First-principles data

Q: What does r2SCAN give for Au on Zn's site in wurtzite ZnO [P63mc] (charge +1)?
A: The mean Bader charge per atom for 2 Zn atoms lying 3.4 Å from the defect center is 1.29 e, the mean Bader charge per atom for 2 Zn atoms lying 3.5 Å from the defect center is 1.28 e and the QTAIM charge of a single Zn atom 5.4 Å away from the defect centre is 1.23 e.

Task: estimate the r2SCAN result for an Al–H defect pair (Al_Ga–H_i) in ZnGaInO4 [P2/m] (Ga and Zn ordered in rows, charge +1, atom: Zn with 5 O at 1.93 to 2.25 Å, 2.2 Å from the defect).
Answer: ground-state q_Bader(Zn) 1.33 e and Δq_Bader(Zn) relative to the pristine bulk 0.00 e

Task: estimate the r2SCAN result for Zn_i migration in TiN [Fm-3m].
Answer: net Bader charge of the Zn atom in the transition state 0.76 e, local magnetic moment on Zn in the transition state 0.0 Bohr magnetons, transition-state relaxation volume 20.5 Å^3, nearest zinc-nitrogen distance at the transition state 1.77 angstrom and nearest zinc-titanium distance at the transition state 2.14 angstrom

Q: What does r2SCAN+rVV10 give for one Zn atom on defect-free freestanding single-layer GaSe (at its adsorption site)?
A: The Bader charge on the Zn atom is 0.03 e, the local magnetic moment on the Zn atom from Hirshfeld partitioning is 0.00 Bohr magnetons, the net spin magnetization is 0 Bohr magnetons and the shortest Zn–Se distance d_min is 3.67 angstrom.

Task: estimate the r2SCAN result for Zn interstitial in a-W2N (inserted into the largest voids, then relaxed, average over sites) (remark: a learned potential made the glass).
Answer: Bader effective charge of Zn at its stable site, positive for electron loss 0.19 e, Zn Bader volume at the local minimum 12.5 Å^3, local magnetic moment of Zn in the relaxed position 0.0 Bohr magnetons and first-neighbour distance of the Zn atom at its local energy minimum 2.08 angstrom

Q: What does r2SCAN give for Zn interstitial in a-Al2O3 (q = 0, ensemble mean over amorphous models, lowest-energy site in each) (remark: a learned potential made the glass)?
A: The Bader charge on the Zn atom is 0.11 e and the net spin magnetization is 0 Bohr magnetons.